First-principles data

CdS$_{3}$TeZn$_{3}$ [P3m1]; LDA; calculated energy gap 0.0 eV
AuHfIn [F-43m]; LDA; electron band mass 0.32 m₀
Cu2InGaSe3S [P1]; r²SCAN; volume per atom 22 Å³ per atom
ordered Cs$_{0.2}$K$_{0.8}$H [C2/m]; SOGGA; calculated energy gap 2.7 eV